DFT results

Compound  System  Theory  Remark  Result
transition state for gas-phase oxidative addition of N₂H₄ to RhCl₃ to give Rh(NH₂)₂Cl₃  step 2 of 2 on the singlet surface  ωB97X-D3(BJ)  spin-contaminated  N···N separation for the bond broken by the reaction 2.11 Å; Mayer index for the N–N bond that undergoes scission 0.30; rhodium–nitrogen distance of the shorter bond formed during the reaction 1.83 Å; MBO of the shorter Rh–N bond formed by the reaction 1.15; bond distance d_Rh–N of the longer bond created by the reaction 2.08 Å; Mayer bond order (MBO) of the longer Rh–N bond made in the reaction 0.53
transition state of the gas-phase oxidative addition Cu(acac) + N2H4 → Cu(acac)(NH2)2  singlet path; acac: acetylacetonate  ωB97X-D3(BJ)  spin-contaminated  scissile N–N bond length 1.91 Å; MBO(N–N) for the bond being broken 0.61; Cu-N distance of the shorter forming bond 1.92 Å; Cu-N Mayer bond order of the shorter forming bond 0.61; Cu-N distance of the longer forming bond 1.93 Å; Cu-N Mayer bond order of the longer forming bond 0.60